Relaxed structures from a DFT study of Zr on C's site in SiC (P63mc)

They can include metastable forms and reference structures, such as a clean host or a free molecule. Learned potentials proposed many of the starting structures, and made any amorphous part.

A periodic cell (C47Si48Zr, charge +6), relaxed in DD-RSH-CAM with forces of up to 0.13 eV/Å left:
96
Lattice="0 0 10.0772 9.2335 5.3309 0 0 10.6619 0" pbc="T T T"
Si 1.55 2.696 0.016
Si 0.018 5.335 0.023
Si 3.055 5.35 0.001
Si 1.565 8.018 0.014
Si 4.629 8.01 0.023
Si 7.727 8.009 0.012
Si 6.162 10.632 0
Si 3.109 10.655 0.015
Zr 8.453 4.896 1.241
C 1.588 2.689 1.907
C 6.205 5.291 1.904
C 0.006 5.357 1.908
C 3.045 5.391 1.885
C 7.751 7.886 1.903
C 4.642 7.989 1.908
C 1.475 8.098 1.905
C 6.191 10.6 1.883
C 3.122 10.693 1.906
C 4.633 13.335 1.893
C 7.686 13.389 1.904
Si 1.54 4.478 2.545
Si 4.503 4.451 2.503
Si 4.648 9.757 2.544
Si 6.107 12.335 2.503
Si 3.106 1.793 2.555
Si 0.122 1.856 2.646
Si -0.001 7.121 2.576
Si 6.167 7.101 2.576
Si 3.088 7.159 2.552
Si 1.669 9.835 2.646
Si 7.746 9.754 2.552
Si 6.878 14.63 3.059
C 3.105 1.792 4.434
C 4.678 4.445 4.397
C 1.571 4.462 4.422
C 3.098 7.134 4.428
C 4.65 9.791 4.421
C 7.728 9.777 4.427
C 6.189 12.49 4.397
C 0.037 1.794 4.496
C 0.021 7.119 4.451
C 6.176 7.12 4.451
C 1.572 9.796 4.495
C 7.696 4.443 4.575
Si 3.091 5.363 5.047
Si 6.191 10.656 5.047
Si 0.042 0.023 5.063
Si 1.593 2.707 5.063
Si 4.628 2.671 5.061
Si 0.032 5.329 5.065
Si 6.129 5.398 5.137
Si 1.567 7.994 5.068
Si 4.632 8.024 5.065
Si 7.707 8.02 5.068
Si 3.141 10.687 5.063
Si 7.74 13.27 5.137
C 1.575 2.723 6.93
C 4.632 2.674 6.937
C 0.021 5.332 6.947
C 3.099 5.348 6.931
C 4.628 8.014 6.947
C 3.145 10.664 6.929
C 6.181 10.67 6.931
C 6.127 5.336 6.982
C 1.567 7.994 6.951
C 7.707 8.021 6.951
C 7.685 13.298 6.982
C 0.024 0.013 7.068
Si 1.73 0.998 7.488
Si 7.593 6.288 7.515
Si 0.009 8.761 7.516
Si 0.024 3.57 7.581
Si 3.113 3.59 7.575
Si 1.555 6.212 7.575
Si 4.591 6.256 7.578
Si 3.104 8.897 7.581
Si 6.158 8.901 7.575
Si 7.713 11.508 7.579
Si 4.666 11.561 7.575
Si 6.144 14.208 7.565
Si 0.105 10.721 8.983
C 1.61 0.93 9.426
C 6.135 3.541 9.454
C 0.016 3.555 9.475
C 3.085 3.574 9.47
C 1.532 6.249 9.472
C 4.596 6.244 9.471
C 7.709 6.18 9.483
C 3.086 8.898 9.475
C 6.179 8.862 9.471
C 4.638 11.545 9.47
C 7.706 11.522 9.472
C 9.207 14.248 9.486
Si 6.059 5.297 10.018
Si 7.62 13.263 10.022
Si 4.593 2.651 10.076

A periodic cell (C47Si48Zr, charge +5, net moment 1 μB), relaxed in DD-RSH-CAM with forces of up to 0.13 eV/Å left:
96
Lattice="0 0 10.0772 9.2335 5.3309 0 0 10.6619 0" pbc="T T T"
Si 1.54 2.692 0.017
Si 4.596 2.653 0.009
Si 0.014 5.335 0.02
Si 3.061 5.342 0.011
Si 4.627 8.007 0.02
Si 6.157 10.641 0.011
Si 3.102 10.65 0.016
Zr 8.605 4.968 1.094
C 1.586 2.688 1.907
C 4.635 2.676 1.896
C 6.217 5.325 1.886
C 0.019 5.351 1.904
C 3.074 5.378 1.892
C 7.753 7.9 1.892
C 4.643 8.003 1.903
C 1.484 8.097 1.893
C 6.193 10.633 1.891
C 3.12 10.693 1.907
C 7.719 13.382 1.886
Si 3.113 1.798 2.548
Si 4.565 4.443 2.527
Si 1.557 4.478 2.542
Si 3.096 7.152 2.542
Si 4.655 9.772 2.542
Si 7.742 9.765 2.542
Si 6.13 12.393 2.527
Si 0.011 7.116 2.563
Si 6.169 7.114 2.562
Si 0.117 1.857 2.651
Si 1.669 9.833 2.653
Si 7.215 4.165 2.929
C 3.095 1.787 4.431
C 4.625 4.45 4.415
C 1.551 4.456 4.422
C 0.005 7.117 4.441
C 3.086 7.123 4.419
C 6.166 7.107 4.441
C 4.634 9.777 4.422
C 7.712 9.772 4.419
C 6.166 12.442 4.415
C 0.024 1.789 4.496
C 1.561 9.788 4.497
C 7.667 4.426 4.624
Si 3.078 5.347 5.047
Si 6.17 10.653 5.047
Si 0.026 0.015 5.064
Si 1.583 2.7 5.057
Si 4.626 2.671 5.054
Si 0.014 5.326 5.055
Si 6.094 5.368 5.115
Si 1.557 7.983 5.054
Si 4.62 8.011 5.055
Si 7.693 8.018 5.054
Si 3.13 10.683 5.057
Si 7.696 13.255 5.116
C 1.568 2.718 6.929
C 4.624 2.669 6.937
C 0.01 5.329 6.941
C 3.083 5.343 6.935
C 1.567 7.98 6.933
C 4.62 8.006 6.941
C 7.695 8.028 6.933
C 3.138 10.66 6.929
C 6.169 10.66 6.935
C 0.014 0.008 7.031
C 6.108 5.332 6.966
C 7.672 13.285 6.966
Si 1.727 0.996 7.482
Si 7.565 6.297 7.487
Si 0.003 8.733 7.487
Si 6.139 3.544 7.563
Si 0.014 3.568 7.573
Si 3.109 3.586 7.577
Si 1.548 6.203 7.574
Si 4.58 6.247 7.579
Si 3.097 8.889 7.573
Si 6.146 8.9 7.574
Si 7.7 11.504 7.579
Si 4.661 11.56 7.577
Si 0.078 0.045 8.896
C 1.573 0.908 9.441
C 7.693 6.202 9.416
C 9.217 14.223 9.416
C 6.138 3.544 9.451
C 0.011 3.556 9.466
C 3.08 3.564 9.471
C 1.534 6.241 9.47
C 4.597 6.237 9.471
C 3.085 8.894 9.466
C 6.172 8.869 9.469
C 4.627 11.546 9.471
C 7.701 11.524 9.471
Si 6.077 5.304 10.023
Si 7.632 13.273 10.023
Si 1.565 8.011 10.075
Si 7.72 8.012 10.074

A periodic cell (C47Si48Zr, charge +2, net moment 2 μB), relaxed in DD-RSH-CAM with forces of up to 0.38 eV/Å left:
96
Lattice="0 0 10.0772 9.2335 5.3309 0 0 10.6619 0" pbc="T T T"
Si 4.614 2.665 0.021
Si 3.087 5.328 0.023
Si 6.163 5.318 0.033
Si 1.565 7.987 0.027
Si 4.625 7.982 0.021
Si 7.7 8.025 0.027
Si 6.157 10.671 0.024
Si 9.224 10.676 0.021
Si 7.686 13.34 0.033
Zr 0.602 0.347 1.161
C 1.472 2.601 1.887
C 4.589 2.65 1.901
C 3.072 5.275 1.9
C 6.166 5.33 1.914
C 1.558 7.876 1.917
C 4.583 7.977 1.902
C 7.6 8.076 1.917
C 2.986 10.636 1.888
C 9.2 10.642 1.902
C 6.103 10.686 1.9
C 7.697 13.334 1.915
Si 3.047 1.76 2.548
Si 1.507 4.418 2.513
Si 4.619 4.418 2.531
Si 3.087 7.029 2.537
Si 6.117 7.109 2.538
Si 4.58 9.758 2.514
Si 7.63 9.822 2.537
Si 9.213 12.404 2.538
Si 6.134 12.452 2.531
Si 7.764 15.141 2.566
Si 9.052 7.289 2.749
Si 1.604 9.524 2.75
C 3.058 1.766 4.432
C 1.531 4.446 4.405
C 4.612 4.431 4.422
C 3.081 7.087 4.428
C 6.147 7.107 4.433
C 4.614 9.765 4.405
C 7.678 9.788 4.428
C 6.143 12.441 4.422
C 9.228 12.433 4.434
C 7.695 4.443 4.47
C 9.206 7.148 4.575
C 1.558 9.73 4.575
Si 4.612 2.663 5.046
Si 3.078 5.317 5.044
Si 6.138 5.328 5.037
Si 4.609 7.991 5.047
Si 6.143 10.669 5.044
Si 9.225 10.658 5.047
Si 7.682 13.314 5.037
Si 1.547 2.702 5.054
Si 9.224 5.327 5.06
Si 1.549 7.932 5.087
Si 7.644 8.038 5.086
Si 3.113 10.652 5.053
C 1.552 2.715 6.918
C 4.619 2.667 6.938
C 3.077 5.325 6.937
C 6.121 5.324 6.925
C 4.613 7.996 6.938
C 3.127 10.649 6.917
C 6.15 10.664 6.937
C 9.231 10.659 6.938
C 7.671 13.301 6.926
C 1.564 7.945 6.95
C 7.662 8.043 6.95
C 9.228 5.328 7.053
Si 1.682 0.971 7.453
Si 7.551 6.308 7.511
Si 0.005 8.716 7.511
Si 3.1 3.57 7.574
Si 6.15 3.551 7.577
Si 1.545 6.18 7.592
Si 4.595 6.223 7.577
Si 3.087 8.872 7.569
Si 6.124 8.91 7.592
Si 9.227 8.899 7.569
Si 7.686 11.529 7.577
Si 4.641 11.562 7.574
Si 9.217 5.321 8.959
C 1.615 0.934 9.299
C 7.694 6.244 9.44
C 0.02 8.871 9.44
C 3.087 3.56 9.465
C 6.16 3.557 9.47
C 1.544 6.214 9.481
C 4.631 6.212 9.47
C 3.089 8.867 9.457
C 6.153 8.893 9.481
C 9.224 8.904 9.457
C 4.625 11.556 9.465
C 7.695 11.566 9.471
Si 1.529 2.715 10.04
Si 3.115 10.629 10.04

A periodic cell (C47Si48Zr, charge +2), relaxed in DD-RSH-CAM with forces of up to 0.12 eV/Å left:
96
Lattice="0 0 10.0772 9.2335 5.3309 0 0 10.6619 0" pbc="T T T"
Si 4.617 2.667 0.021
Si 3.084 5.331 0.024
Si 6.157 5.317 0.033
Si 1.56 7.989 0.018
Si 4.62 7.984 0.021
Si 7.697 8.02 0.019
Si 6.158 10.669 0.025
Si 9.223 10.672 0.021
Si 7.682 13.337 0.033
Zr 0.544 10.965 1.209
C 1.472 2.602 1.883
C 4.588 2.649 1.899
C 3.061 5.286 1.901
C 6.137 5.326 1.909
C 1.544 7.917 1.911
C 4.585 7.98 1.901
C 7.626 8.044 1.91
C 2.992 10.635 1.884
C 9.204 10.643 1.901
C 6.107 10.671 1.901
C 7.68 13.312 1.909
Si 3.053 1.763 2.542
Si 1.507 4.42 2.515
Si 4.608 4.423 2.528
Si 3.079 7.046 2.533
Si 6.12 7.097 2.534
Si 4.582 9.757 2.516
Si 7.641 9.807 2.533
Si 6.134 12.442 2.528
Si 9.205 12.414 2.535
Si 7.771 15.147 2.503
Si 9.092 7.298 2.787
Si 1.638 9.556 2.796
C 3.059 1.767 4.431
C 1.534 4.445 4.407
C 4.611 4.432 4.419
C 7.696 4.443 4.445
C 3.079 7.091 4.427
C 6.15 7.107 4.43
C 4.616 9.768 4.408
C 7.68 9.784 4.427
C 6.143 12.44 4.419
C 9.23 12.435 4.431
C 9.213 7.154 4.603
C 1.569 9.733 4.609
Si 4.614 2.664 5.044
Si 3.08 5.318 5.043
Si 6.144 5.323 5.026
Si 9.219 5.323 5.049
Si 4.611 7.992 5.044
Si 6.146 10.671 5.043
Si 9.227 10.659 5.044
Si 7.682 13.322 5.026
Si 1.554 2.705 5.067
Si 1.549 7.931 5.095
Si 7.644 8.038 5.092
Si 3.121 10.656 5.068
C 1.556 2.713 6.927
C 4.619 2.667 6.937
C 3.075 5.326 6.936
C 6.119 5.323 6.918
C 4.611 7.997 6.936
C 3.129 10.654 6.928
C 6.151 10.663 6.936
C 9.231 10.657 6.936
C 7.67 13.3 6.919
C 9.226 5.327 7.043
C 1.56 7.946 6.958
C 7.661 8.04 6.956
Si 1.678 0.969 7.459
Si 7.55 6.299 7.505
Si 9.23 14.052 7.506
Si 3.103 3.571 7.575
Si 6.151 3.551 7.573
Si 1.543 6.179 7.591
Si 4.594 6.223 7.574
Si 3.087 8.873 7.571
Si 6.123 8.909 7.591
Si 9.228 8.898 7.57
Si 7.687 11.529 7.574
Si 4.645 11.564 7.576
Si 9.227 5.33 8.943
C 1.605 0.927 9.311
C 7.693 6.234 9.437
C 0.01 8.879 9.438
C 3.09 3.562 9.466
C 6.159 3.556 9.466
C 1.539 6.215 9.48
C 4.625 6.217 9.466
C 3.084 8.877 9.458
C 6.151 8.888 9.479
C 9.229 8.895 9.458
C 4.63 11.558 9.466
C 7.696 11.559 9.466
Si 1.54 2.706 10.039
Si 3.113 10.643 10.04

A periodic cell (C47Si48Zr, charge +4, net moment 2 μB), relaxed in DD-RSH-CAM with forces of up to 0.31 eV/Å left:
96
Lattice="0 0 10.0772 9.2335 5.3309 0 0 10.6619 0" pbc="T T T"
Si 3.097 5.341 0.011
Si 6.153 5.304 0.011
Si 0.006 5.355 0.008
Si 1.569 7.986 0.015
Si 4.622 7.985 0.02
Si 3.098 10.637 0.003
Si 6.155 10.668 0.011
Si 4.63 13.316 0.021
Si 7.681 13.321 0.018
Zr 0.073 0.682 1.142
C 1.513 2.624 1.893
C 0.001 5.313 1.894
C 3.103 5.315 1.89
C 6.184 5.324 1.9
C 1.546 7.948 1.902
C 7.728 7.939 1.891
C 4.626 7.981 1.902
C 6.136 10.64 1.89
C 3.033 10.66 1.897
C 4.614 13.308 1.902
C 7.698 13.296 1.903
Si 4.63 4.416 2.535
Si 1.562 4.489 2.524
Si 0 7.084 2.536
Si 3.097 7.08 2.535
Si 4.607 9.751 2.532
Si 7.674 9.813 2.525
Si 6.148 12.417 2.534
Si 6.145 7.086 2.556
Si 1.555 9.67 2.61
Si 3.092 12.423 2.558
Si 7.688 15.035 2.595
Si -0.001 2.313 2.925
C 1.544 4.437 4.413
C 4.622 4.43 4.419
C 0.004 7.095 4.423
C 3.089 7.095 4.418
C 6.164 7.1 4.44
C 4.62 9.762 4.415
C 7.699 9.764 4.415
C 3.078 12.432 4.44
C 6.155 12.426 4.418
C 1.547 9.755 4.481
C 7.694 15.088 4.474
C 0.006 1.815 4.629
Si 0.005 5.328 5.049
Si 3.095 5.327 5.044
Si 6.141 5.32 5.045
Si 1.554 7.955 5.043
Si 4.614 7.991 5.05
Si 0.004 10.632 5.046
Si 3.105 10.651 5.044
Si 6.15 10.658 5.043
Si 7.691 13.29 5.041
Si 1.607 2.704 5.112
Si 7.637 8.032 5.116
Si 4.633 13.322 5.051
C 0.007 5.325 6.933
C 3.091 5.323 6.932
C 6.132 5.317 6.927
C 1.576 7.951 6.92
C 4.618 7.993 6.938
C 3.118 10.648 6.923
C 6.157 10.654 6.932
C 4.631 13.322 6.938
C 7.672 13.283 6.919
C 1.573 2.707 6.965
C 7.676 8.034 6.968
C 0.007 10.647 7.033
Si 7.569 6.287 7.496
Si 0.008 8.682 7.48
Si 1.683 11.621 7.487
Si 0.008 3.573 7.565
Si 3.127 3.574 7.58
Si 1.558 6.184 7.573
Si 4.605 6.223 7.572
Si 3.091 8.872 7.57
Si 6.124 8.904 7.583
Si 7.691 11.515 7.573
Si 4.645 11.553 7.571
Si 6.159 14.202 7.572
Si 0.009 10.58 8.914
C 1.551 0.903 9.402
C 7.714 6.223 9.425
C 0.012 8.844 9.429
C 0.008 3.575 9.453
C 3.11 3.564 9.472
C 1.554 6.218 9.466
C 4.64 6.218 9.464
C 3.086 8.88 9.463
C 6.148 8.89 9.474
C 4.614 11.548 9.466
C 7.697 11.552 9.467
C 6.166 14.21 9.463
Si 1.56 2.74 10.029
Si 7.695 8.054 10.037

A periodic cell (C47Si48Zr, charge +3, atomic moments summing to 0.6 μB), relaxed in r2SCAN with forces of up to 0.17 eV/Å left:
96
Lattice="0 0 10.0772 9.2335 5.3309 0 0 10.6619 0" pbc="T T T"
Si 1.539 2.688 0.024
Si 4.603 2.659 0.015
Si 0.012 5.336 0.024
Si 3.072 5.337 0.021
Si 1.568 7.996 0.003
Si 4.628 8.004 0.023
Si 7.71 8.022 0.009
Si 3.099 10.651 0.024
Si 6.157 10.652 0.021
Zr 8.73 15.66 1.09
C 1.572 2.689 1.908
C 4.63 2.678 1.898
C 0.015 5.346 1.904
C 6.204 5.331 1.901
C 3.085 5.357 1.899
C 1.523 8.034 1.897
C 4.633 8.005 1.904
C 7.709 7.984 1.901
C 3.121 10.683 1.908
C 6.178 10.661 1.899
C 7.71 13.366 1.899
Si 3.101 1.793 2.537
Si 4.602 4.446 2.527
Si 1.554 4.465 2.537
Si 0.011 7.113 2.55
Si 3.091 7.13 2.533
Si 6.166 7.122 2.55
Si 4.647 9.778 2.537
Si 7.717 9.781 2.534
Si 6.146 12.428 2.525
Si 0.057 1.815 2.593
Si 1.614 9.817 2.607
Si 7.432 4.292 2.904
C 3.087 1.784 4.427
C 4.613 4.447 4.42
C 1.542 4.454 4.422
C 3.084 7.114 4.417
C 6.161 7.104 4.438
C 4.629 9.772 4.423
C 7.703 9.779 4.42
C 6.155 12.435 4.419
C 9.231 12.449 4.437
C 0.011 1.787 4.476
C 1.555 9.781 4.483
C 7.651 4.419 4.666
Si 1.563 2.691 5.042
Si 4.621 2.669 5.05
Si 3.075 5.341 5.046
Si 1.556 7.985 5.041
Si 7.692 8.017 5.041
Si 3.115 10.673 5.045
Si 6.162 10.657 5.047
Si 0.017 0.012 5.059
Si 0.006 5.33 5.051
Si 6.092 5.353 5.111
Si 4.618 8.003 5.051
Si 7.679 13.262 5.109
C 1.562 2.713 6.921
C 4.623 2.67 6.937
C 0.007 5.329 6.94
C 3.082 5.339 6.936
C 1.57 7.975 6.92
C 4.618 8.003 6.94
C 7.691 8.033 6.922
C 3.132 10.659 6.922
C 6.165 10.661 6.937
C 0.016 0.01 7.035
C 6.107 5.336 6.966
C 7.672 13.282 6.963
Si 1.714 0.989 7.489
Si 7.566 6.304 7.494
Si 0.008 8.729 7.488
Si 6.144 3.547 7.572
Si 0.01 3.566 7.572
Si 3.104 3.581 7.577
Si 1.548 6.201 7.573
Si 4.584 6.242 7.59
Si 3.094 8.887 7.571
Si 6.145 8.901 7.574
Si 7.698 11.51 7.588
Si 4.654 11.56 7.578
Si 0.066 10.698 8.918
C 7.682 6.232 9.394
C 0.003 8.857 9.379
C 1.583 11.573 9.429
C 6.145 3.547 9.457
C 0.01 3.558 9.465
C 3.08 3.562 9.469
C 1.542 6.229 9.466
C 4.607 6.23 9.479
C 3.087 8.89 9.464
C 6.165 8.882 9.466
C 4.625 11.55 9.469
C 7.699 11.532 9.477
Si 6.113 5.314 10.056
Si 7.654 13.291 10.05
